An isolated sheet of ZrVSe3Te was studied in DFT (PBE), where its density of states within about 0.2 eV of the Fermi energy equals 0.541 states/eV per atom, its spin polarisation in the vicinity of the Fermi level equals 61.74 % and its max. atomic spin moment ms equals 1.225 Bohr magnetons.